Task: estimate the r²SCAN+rVV10 result for Fm-3m MgS(100) on Fd-3m La2Zr2O7(110).
Answer: work of separation 0.945 J m⁻², minimum interfacial distance 2.02 angstrom and interface dipole 1.26 eV

Task: estimate the r²SCAN+rVV10 result for a film of cubic LaS(100) on hexagonal TaB2(10-11).
Answer: work of separation 1.95 J m⁻², minimum interfacial distance 2.60 angstrom and V_CPD -2.47 eV

Q: What does r²SCAN+rVV10 give for a film of cubic SiGe(110) on tetragonal SnO2(110)?
A: The work of separation is 2.30 J m⁻², the minimum interfacial distance is 1.68 angstrom and the interface dipole is -0.834 eV.

Q: What does r²SCAN+rVV10 give for Fm-3m RbF(100) on F-43m ZnSe(110), fit 2?
A: The work of separation is 0.172 J m⁻², the minimum interfacial distance is 3.39 angstrom and the interface dipole is -0.268 eV.

Task: estimate the r²SCAN+rVV10 result for a film of cubic CaS(100) on cubic SrZrO3(100), lattice match 3.
Answer: work of separation 0.936 J m⁻², minimum interfacial distance 2.35 angstrom and interface dipole 0.247 eV

Task: estimate the r²SCAN+rVV10 result for a film of cubic NaBr(110) on tetragonal ZnSnAs2(110), lattice match 2.
Answer: work of separation 0.604 J m⁻², minimum interfacial distance 2.82 angstrom and interface dipole -0.956 eV